| Crystal | System | Theory | Remark | Result |
|---|---|---|---|---|
| InGaZnO4 (amorphous) | O vacancy (charge +1; the missing O was bonded to 1 In, 1 Ga and 1 Zn; nearest metals Ga at 1.8 Å, In at 2.1 Å, Zn at 2.7 Å, Zn at 3.0 Å and Ga at 3.4 Å) | HSE06 on r2SCAN geometries | not checked against measurements; a learned potential made the glass; this form is never the stable one in HSE06 | rms width of the whole ESR spectrum from In, Ga and H hyperfine coupling 286.1 mT; second-moment width √M2 of the full In, Ga and H ESR hyperfine envelope omitting the nucleus with the largest share of M2 33.6 mT; unpaired-spin participation ratio relative to the cell size (about 170 atoms) 0.044 |
| decomposition of surface-bound BBB to surface-bound B2 and boron adatom on Ru(10-15) | - | rev-vdW-DF2 | - | transition-state B–B bond length for the bond being broken 1.93 angstrom; absolute value of the transition-state imaginary frequency, frozen slab 57 1/cm; net adsorbate charge at the transition state from Bader analysis -0.19 e; ZPE difference between transition state and initial state 0.00 eV |
| pristine m-HfO2(001) | ordered monolayer of the phosphonic acid C2H7O3P (R-PO(OH)2 → RPO3H* + H*, R = ethyl, H* on a surface anion), molecular coverage 2.53 nm⁻², 2 per periodic cell | r2SCAN+rVV10 on rev-vdW-DF2 geometries | this kind of calculation missed its lab check; such changes were mostly too negative; protons moved, so the layer isn't quite the equation's product; includes a rearrangement of the surface | Φ_coated − Φ_uncoated (step in E_vac at zero band bending) -2.21 eV |
| gaseous Ga(tBu)2 | name: bis(tert-butyl)gallium | ωB97X-D3(BJ) | - | Hirshfeld charge q(Ga) 0.29 e; Hirshfeld charge on each tert-butyl ligand -0.14 e; Hirshfeld Nα − Nβ for the Ga atom 0.67; Hirshfeld spin population on each tert-butyl ligand 0.16 |